Simulation summary

Compound, Symmetry, System, Functional, Result
Ta2AsP, P-6m2, -, DFT (PBEsol), lowest optical phonon frequency at Γ (imaginary shown as negative) 154.6 cm⁻¹
ZrTaSiGe, Pmm2, -, PET-MAD-S 1.6 (machine-learned potential), lowest optical phonon frequency at Γ (imaginary shown as negative) 37.49 cm⁻¹
AgBaLaTeO₆, F4̄3m, -, r²SCAN+D4, lowest optical phonon frequency at Γ (imaginary shown as negative) -238.3 cm⁻¹
orthorhombic NaTaO3, Pnma, -, DFT (PBE), lowest optical phonon frequency at Γ (imaginary shown as negative) 53.92 cm⁻¹; ⟨ε∞⟩ 5.283; isotropically averaged refractive index n(λ → ∞) 2.299
silicon disulfide, I4̄2d, using the GeS₂ cell parameters, DFT (PBE), lowest optical phonon frequency at Γ (imaginary shown as negative) 100.2 cm⁻¹
W₂TiVO₈ (tungsten titanium vanadium oxide), Cmm2, -, PET-OMAD-S (machine-learned potential), lowest optical phonon frequency at Γ (imaginary shown as negative) 137.3 cm⁻¹
SnSi₅Ge₆, C2, biaxially strained by +1% in the (010) plane, DFT (PBEsol), lowest optical phonon frequency at Γ (imaginary shown as negative) 72.49 cm⁻¹
Ti₂WAl₉ intermetallic, P4/mmm, -, PET-OMat-S (machine-learned potential), lowest optical phonon frequency at Γ (imaginary shown as negative) 88.18 cm⁻¹